MnCo2 in Fd-3m, No. 227 by DFT (PBEsol) → lowest q = 0 optical phonon frequency ν_opt (minus sign if imaginary) 145.8 cm^-1
HfGeO4 in Cmmm, No. 65 by MACE-MPA-0 (machine-learned potential) → lowest q = 0 optical phonon frequency ν_opt (minus sign if imaginary) 134.4 cm^-1
ScIrCoGe in F-43m, No. 216 by DFT (PBEsol) → lowest q = 0 optical phonon frequency ν_opt (minus sign if imaginary) 155.8 cm^-1
MgMn2SSe2 in Imm2, No. 44 by DFT (PBEsol) (remark: not the ground state) → lowest q = 0 optical phonon frequency ν_opt (minus sign if imaginary) 53.76 cm^-1
Nb5Ta in P-62m, No. 189 by DFT (PBEsol) → lowest q = 0 optical phonon frequency ν_opt (minus sign if imaginary) -75.60 cm^-1
Mg2SnCdSe4 in C2/m, No. 12 by PET-OMat-S+D3(BJ) (machine-learned potential) → lowest q = 0 optical phonon frequency ν_opt (minus sign if imaginary) 62.43 cm^-1
GaSnBi2 in Fm-3m, No. 225 by DFT-LDA → lowest q = 0 optical phonon frequency ν_opt (minus sign if imaginary) 65.10 cm^-1
Ba3ScO in Pm-3m by MACE-MPA-0 (machine-learned potential) → lowest q = 0 optical phonon frequency ν_opt (minus sign if imaginary) 60.88 cm^-1
KRb5Cu2Br4 in C2/m, No. 12 by PET-MAD-S 1.6 (machine-learned potential) → lowest q = 0 optical phonon frequency ν_opt (minus sign if imaginary) 39.75 cm^-1
In4SnSe4 in Pa-3 by DFT (PBEsol) → lowest q = 0 optical phonon frequency ν_opt (minus sign if imaginary) 33.29 cm^-1
KGaTe2 in Cccm, No. 66 by DFT (PBEsol) → lowest q = 0 optical phonon frequency ν_opt (minus sign if imaginary) 11.43 cm^-1
ScRuAl5 in P4/mmm by PET-OMat-S (machine-learned potential) → lowest q = 0 optical phonon frequency ν_opt (minus sign if imaginary) 158.0 cm^-1
TiIrCoPt in F-43m, No. 216 by MACE-MPA-0 (machine-learned potential) → lowest q = 0 optical phonon frequency ν_opt (minus sign if imaginary) 101.4 cm^-1
CoAl2 in Fm-3m, No. 225 by DFT (PBEsol) → lowest q = 0 optical phonon frequency ν_opt (minus sign if imaginary) 282.8 cm^-1
CoNiPd2 in P-6m2, No. 187 by EAM (force field) → lowest q = 0 optical phonon frequency ν_opt (minus sign if imaginary) 36.06 cm^-1
SbTlF6 in R-3, No. 148 by DFT (PBEsol) → lowest q = 0 optical phonon frequency ν_opt (minus sign if imaginary) 50.05 cm^-1, direction-averaged optical dielectric constant 2.231, static refractive index n(0) averaged over directions 1.494, refractive index difference ne − no 0.030